Compound & Case & Method & Remark & Result \\
\hline
corundum-type gallium oxide & Au_i center & DD-RSH-CAM & a lower state may be missing; spin-orbit coupling matters here, and is left out; less sure for a partly filled d or f shell; an unsure finite-size correction; the host's gap may be too wide; the guest may have taken a host atom's site; this method missed its lab check & ε(4+/5+) − Ev 1.80 eV; Ec − ε(4+/5+) 4.09 eV \\
Ge(100)-(2×1), with one I on each dimer atom & etch step (*Ge)2(*GeI)GeI + I2(g) → (*Ge)(*GeI)GeI2 + *GeI (I2 breaking the Ge-Ge back bond), 1.28 nm² cell & r2SCAN+rVV10 & its k-points omit Γ, so the gap may be too wide & energy of the highest occupied state of the initial slab, referenced to vacuum -5.54 eV; lowest unoccupied level of the slab relative to the vacuum level before reaction -4.41 eV \\